La2UTe4 (I-42d)
functional: r2SCAN+rVV10
formation energy from the elements: -1.58 eV per atom

C6O2F4 (P2_1/c)
functional: r2SCAN+rVV10
lattice energy (E_latt): 97.1 kJ mol⁻¹

Sr3SiO5 (P4/ncc), neutral Si-site vacancy (V_Si), Si-rich limit
functional: DFT-r2SCAN
E_form: 12.85 eV

AgInSeS (I2_12_12_1)
functional: HSEsol
computed electronic band gap: 1.15 eV

Y2Co2In (Cmmm)
functional: DFT-r2SCAN
volumetric mass density: 6.48 g/cm3
decomposition energy ΔEd (compound minus competing phases): 13 meV atom⁻¹
cohesion energy: 4.36 eV per atom
density of states at the Fermi level: 0.51 per eV per atom

ZnAlBS4 (I-4)
functional: r2SCAN, without spin-orbit coupling, over all directions
electron effective mass m*: 0.52 m₀

GdMg2Ru (Cmcm), (001) surface plane
functional: DFT-r2SCAN
work function φ: 3.46 eV

Ti5Co3 (P4/mmm)
functional: DFT-r2SCAN
largest atom-resolved magnetic moment: 1.36 μ_B
net magnetization: 0.20 T
spin polarization ratio at the Fermi energy (absolute value): 18 %
energy by which FM order is favored over the best competing order: 16 meV per magnetic atom

Si4TeSe3 (Pmn2_1)
functional: DFT-HSE06
computed Eg^dir: 0.52 eV
computed Eg (with SOC): 0.31 eV

Ag16ScGa7B8S32 (I-4)
functional: r2SCANh
formation energy from the elements: -0.55 eV per atom

Tl2SnSeS2 (C2/m)
functional: DFT-r2SCAN
volume: 29.2 Å^3/atom

Sr16MnGe15O48 (Fm-3m)
functional: r2SCANh
formation energy from the elements: -2.46 eV per atom